DFT results

With r2SCAN+rVV10 with HSE06 band edges, we obtain for the VTe$_2$/ML MoS$_2$ junction (remark: this method failed a lab check: a barrier's change between two contacts, against spectra) a Schottky barrier to the conduction band of 0.719 eV and a Schottky barrier to the valence band of 1.359 eV. Calculations on the WB$_2$/ZnTe(110) interface with r2SCAN with HSE06 band edges (remark: this method failed its lab check) yield a Schottky barrier to the conduction band of 1.14 eV and a Schottky barrier to the valence band of 0.82 eV.